First-principles data

Within HSE06, BaNi2BeGe in Pnma is found to have a theoretical band gap of 0.00 eV.

Cs2PoF6 in P31c was studied in HSE06, where its theoretical band gap equals 6.14 eV.